non-crystalline InGaZnO4, Ga atom (with a share of the trapped electrons; neighbours O at 1.84, 1.87 and 1.88 Å; nearest metal In at 2.63 Å; 5.1 Å from the defect) at interstitial H (charge -1; as a hydroxyl; nearest metals Zn at 2.3 Å, Ga at 2.3 Å, In at 2.6 Å, Ga at 2.7 Å and Ga at 3.2 Å) by HSE06 on r2SCAN geometries (remark: such values missed their lab check; a learned potential made the glass; it may ionize in a larger cell; metals trap two of the electrons, and in HSE06 such forms are almost never as stable as charge +1; includes a lasting rearrangement of the glass; the sign means little, as η is near 1) → NQCC C_Q for Ga-71 7.8 MHz, asymmetry parameter η of the electric field gradient tensor 0.90
non-crystalline In–Ga–Zn oxide with [In]:[Ga]:[Zn] = 2:2:1, Ga atom (bonded to 4 O; 3.51 Å from the defect) at interstitial H (charge -1; as H on metal; nearest metals In at 1.7 Å, In at 3.1 Å, In at 3.2 Å, Ga at 3.4 Å and Ga at 3.5 Å) by r²SCAN (remark: such values missed their lab check; a learned potential made the glass; usually not the lowest form at this charge; includes a lasting rearrangement of the glass) → NQCC C_Q for Ga-71 -12.6 MHz, asymmetry parameter η of the electric field gradient tensor 0.65